{"formula": "bare Ru(0001) slab", "case": "dichlorobis(cyclopentadienyl)hafnium adsorbed on a full inhibitor layer of aniline (bound by aniline → C6H6N* + ½ H2; 1.9 per nm²), in-plane cell area 1.57 nm²", "xc": "r2SCAN+rVV10", "minimum Cl(molecule)–Ru(surface) distance [Å]": 2.76, "z-position of the precursor Hf relative to the top heavy atom of the undisturbed layer [Å]": 2.7, "Bader net charge of the adsorbate [e]": -0.05}